Simulation summary

Within rSCAN, the (010) PbCl2-type BaCl₂ surface (7.0 Å film) is found to have a computed smallest direct gap of 5.872 eV.